Simulation summary

| formula | system | method | result |
|---|---|---|---|
| gaseous NiCl2 | name: nickel dichloride | ωB97M-V without VV10//ωB97X-D3(BJ) | dipole moment 0.00 D |
| gaseous Re2(CO)10 | from the crystal with space group C2/c, 2 formula units per primitive cell | rev-vdW-DF2 | dipole moment 0.00 D; lowest harmonic wavenumber 39 cm-1; mean Re-C bond length 1.987 Å; mean Re-Re bond length 3.084 Å |